DFT results

At the r2SCAN level, half-Heusler SnAuSc (F-43m, cubic) shows an energy of formation of -0.85 eV per atom. At the r2SCAN+U level, PuCoCdO6 (P-31c, trigonal) shows an energy of formation of -1.72 eV per atom. According to r2SCAN, Co4Fe3Ge (P4/mmm, tetragonal) has an energy of formation of -0.21 eV per atom. At the r2SCAN level, ZnRh2YSr (Imm2, orthorhombic) shows an energy of formation of -0.55 eV per atom. At the r2SCAN+U level, orthorhombic perovskite CoLuO3 shows an energy of formation of -2.57 eV per atom. At the r2SCAN level, Mn6AlP4 (P-6m2) shows an energy of formation of -0.48 eV per atom. According to r2SCAN, Rh3RuLa2P4 (P-4m2, tetragonal) has an energy of formation of -1.21 eV per atom. According to r2SCAN+rVV10, C20H8F10O4 (P-1) has an energy of formation of -0.61 eV per atom. According to r2SCAN+rVV10, SrBaSb (P4/nmm, tetragonal) has an energy of formation of -1.07 eV per atom. At the r2SCAN level, Y2Ni3AgGe4 (P-4m2) shows an energy of formation of -0.61 eV per atom. At the r2SCAN+rVV10 level, ReCs2I4Br2 (C2/m, monoclinic) shows an energy of formation of -0.98 eV per atom. At the r2SCAN level, In2RuY3 (Cmmm, orthorhombic) shows an energy of formation of -0.53 eV per atom.